Calculated properties

Q: What does r²SCAN give for cleavage on the (10-10) plane of Pd2Al3 [P-3m1] (D513 structure) (remark: this method missed its lab check; leaves out plastic flow and lattice trapping)?
A: The Griffith K_Ic for the least tough crack-front direction is 0.78 MPa m^0.5 and the Griffith fracture toughness K_Ic (max. over crack front orientations) is 0.80 MPa m^0.5.

Q: What does r²SCAN give for mode I cleavage on (101) in tetragonal SiO2 (silica) [#92] (α-cristobalite structure) (remark: this method missed its lab check; may depend on the slab's thickness; the slab may have begun to change phase, so it may depend on the thickness; the clean faces are a reconstruction, which may need heat to form; leaves out plastic flow and lattice trapping)?
A: The Griffith K_Ic for the least tough crack-front direction is 0.337 MPa m^0.5 and the Griffith fracture toughness K_Ic (max. over crack front orientations) is 0.387 MPa m^0.5.